Crystal  Case  Functional  Shortest bond length Ga-As [Å]  Longest bond length Ga-As [Å]  Bond length Ga-O (to the adsorbate) [Å]
clean (110) surface of GaAs  surface Ga atom (bonded to 3 As, and to O of the adsorbate; 0.5 Å below the adsorbate-free surface's top heavy atom) beside intact adsorbed acetic acid, coverage 0.74 × 10¹⁴ cm⁻²  r2SCAN+rVV10  2.44  2.45  2.04